Ni2SiTe in R3m
functional: r²SCAN
remark: the magnetic order is undecided
largest local moment: 0.65 Bohr magnetons
saturation magnetic polarisation J_s: 0.01 T
magnitude of the spin polarisation P at the Fermi energy: 7 %
energy of the lowest non-ferromagnetic order relative to the ferromagnetic state: 1 meV per magnetic atom

cubic Ba2BiZnO6 in Fm-3m
functional: r²SCAN
largest local moment: 0.15 Bohr magnetons
saturation magnetic polarisation J_s: 0.08 T
magnitude of the spin polarisation P at the Fermi energy: 81 %
energy of the lowest non-ferromagnetic order relative to the ferromagnetic state: 18 meV per magnetic atom

TlFe(CO3)(SeO3) in R3
functional: r²SCAN+U+rVV10
largest local moment: 3.98 Bohr magnetons
saturation magnetic polarisation J_s: 0.00 T
energy of the lowest non-ferromagnetic order relative to the ferromagnetic state: -21 meV per magnetic atom

monoclinic Ag15CdMnIn15Se16S16 in P2
functional: r²SCAN+rVV10
remark: the magnetic order is undecided
largest local moment: 4.22 Bohr magnetons
saturation magnetic polarisation J_s: 0.04 T
energy of the lowest non-ferromagnetic order relative to the ferromagnetic state: 0.0 meV per magnetic atom